DFT results

When a neutral Zr-on-Mg antisite (Zr(Mg)) in MgZrRhNi (space group F-43m, #216) (supercell of 32 atoms) is calculated with DFT (r2SCAN), the mean outward NN displacement Δr around the defect is -0.042 Å and the max. displacement of host atoms is 0.065 Å.
When a neutral Ge-on-Si antisite (Ge(Si)) (site 4 of 6) in SnGeSi6 (space group P3m1, #156) (supercell of 32 atoms) is calculated with DFT (r2SCAN), the mean outward NN displacement Δr around the defect is 0.034 Å and the max. displacement of host atoms is 0.038 Å.
We ran hybrid DFT (HSE06) on a neutral Se monovacancy (V(Se)) in Rb2Ag2ZrSe2Te2 (space group C2, #5) (supercell of 36 atoms) and found that its mean outward NN displacement Δr around the defect is -0.413 Å and its max. displacement of host atoms is 1.409 Å.
We ran DFT (r2SCAN) on a neutral Fe monovacancy (V(Fe)) (next to 4 Fe, 6 Ni and 2 Pd) in Fe6PdNi5 (space group Cmmm, #65) (supercell of 36 atoms) and found that its mean outward NN displacement Δr around the defect is -0.044 Å and its max. displacement of host atoms is 0.118 Å.
We ran DFT (r2SCAN) on a neutral Zr-on-Pd antisite (Zr(Pd)) (site 2 of 2) in ZrPd3 (space group I4/mmm, #139) (supercell of 32 atoms) and found that its mean outward NN displacement Δr around the defect is 0.032 Å and its max. displacement of host atoms is 0.203 Å.
We ran DFT (r2SCAN) on a neutral P monovacancy (V(P)) (next to 3 Pt) in La2PtPdP2 (space group P-6m2, #187) (supercell of 24 atoms) and found that its mean outward NN displacement Δr around the defect is 0.192 Å and its max. displacement of host atoms is 0.192 Å.
We ran DFT (r2SCAN) on a neutral Sr monovacancy (V(Sr)) in Sr2IrPdO6 (space group P-1, #2) (supercell of 30 atoms) and found that its mean outward NN displacement Δr around the defect is 0.126 Å and its max. displacement of host atoms is 0.220 Å.
When a neutral Pb monovacancy (V(Pb)) (5-fold site) in Pb2ZrTiO6 (space group Cm, #8) (supercell of 40 atoms) is calculated with hybrid DFT (HSE06), the mean outward NN displacement Δr around the defect is 0.201 Å and the max. displacement of host atoms is 0.569 Å.
We ran DFT-PBEsol on a neutral Ni monovacancy (V(Ni)) (site 1 of 2) in CoNi2Cu (space group I-4m2, #119) (supercell of 36 atoms) and found that its mean outward NN displacement Δr around the defect is -0.024 Å and its max. displacement of host atoms is 0.040 Å.
When a neutral As monovacancy (V(As)) in La2PdAs (space group Cmcm, #63) (supercell of 32 atoms) is calculated with DFT (r2SCAN), the mean outward NN displacement Δr around the defect is 0.028 Å and the max. displacement of host atoms is 0.079 Å.
When a neutral S-on-Mo antisite (S(Mo)) in WMo2S6 (space group Cm, #8) (supercell of 36 atoms) is calculated with r2SCAN+D3(BJ), the mean outward NN displacement Δr around the defect is 0.055 Å and the max. displacement of host atoms is 0.086 Å.
When a neutral Co monovacancy (V(Co)) in YTaCo4B4 (space group P4/mmm, #123) (supercell of 40 atoms) is calculated with DFT (r2SCAN), the mean outward NN displacement Δr around the defect is -0.040 Å and the max. displacement of host atoms is 0.146 Å.
When a neutral Ir vacancy in Ir2ZnAl (space group P4/mmm) (32-atom cell) is calculated with DFT (r2SCAN), the mean outward NN displacement Δr around the defect is -0.071 Å and the max. displacement of host atoms is 0.110 Å.
When a neutral K monovacancy (V(K)) (site 1 of 2) in K2CaSnO4 (space group P2/m, #10) (supercell of 32 atoms) is calculated with DFT (r2SCAN), the mean outward NN displacement Δr around the defect is 0.056 Å and the max. displacement of host atoms is 0.146 Å.
We ran DFT (r2SCAN) on a neutral Ti monovacancy (V(Ti)) (site 4 of 4) in Ti4NbAl11 (space group P4mm, #99) (supercell of 64 atoms) and found that its mean outward NN displacement Δr around the defect is -0.037 Å and its max. displacement of host atoms is 0.070 Å.
When a neutral Mn vacancy (next to 8 Al and 4 Mn) in Mn4GaAl3 (space group Pmmm) (32-atom cell) is calculated with DFT (r2SCAN), the mean outward NN displacement Δr around the defect is 0.006 Å and the max. displacement of host atoms is 0.042 Å.